DFT results

1. Fe6Co4NiPd [C2/m]: HSE06 (remark: doubtful: it relaxed to a cell whose proportions differ from the given one's by over 8%) enthalpy of formation -0.3 eV/atom
2. CuPtAgAl [F-43m]: TM enthalpy of formation -0.3 eV/atom
3. Mg3Au2In [P4/mmm]: LDA enthalpy of formation -0.5 eV/atom
4. PbZnBr2I2 [C2/m]: HSE06+D3(BJ) enthalpy of formation -1.0 eV/atom
5. Ba2Ag5BiSe5S [Cm]: r²SCAN enthalpy of formation -0.9 eV/atom
6. GeSnS3Te [P3m1]: rVV10 enthalpy of formation -0.2 eV/atom
7. In2SeBr6 [I4/m]: PBEsol enthalpy of formation -0.5 eV/atom
8. CrSi2 [I4/mmm]: r²SCAN enthalpy of formation -0.3 eV/atom [measured: CrSi2 (P6222): formation enthalpy = -80 kJ/mol, or -0.276 eV/atom (298 K)]
9. Ti3IrGa5 [P-62m]: PET-OMat-S (machine-learned potential) enthalpy of formation -0.5 eV/atom
10. Ca2AuN [R-3m]: LDA enthalpy of formation -0.9 eV/atom
11. W2PtIr [Amm2]: LDA (remark: doubtful: it includes the strain energy of another functional's geometry) enthalpy of formation -0.2 eV/atom
12. ordered LaOBr0.25Cl0.25I0.5 [I4mm]: r²SCAN (remark: doubtful: it relaxed to a cell whose proportions differ from the given one's by over 8%) enthalpy of formation -3.3 eV/atom
13. Au4BP [P4/mmm]: SevenNet-l3i5 (machine-learned potential) enthalpy of formation 0.4 eV/atom
14. YMgPd6 [P4/mmm]: SCAN (remark: doubtful: it includes the strain energy of another functional's geometry) enthalpy of formation -0.7 eV/atom
15. NaAgFeBr4 [P2/m]: WC (remark: doubtful: it includes the strain energy of another functional's geometry) enthalpy of formation -0.8 eV/atom
16. VAl2F4 [I4/mmm]: PBEsol enthalpy of formation -2.1 eV/atom